DFT results

With DFT (PBEsol), we obtain for triclinic In4AlAs3PSb (#1) an energy of mixing from In4AlP4Sb and In4AlAs4Sb in the I-4 structure of 0.899 meV/atom.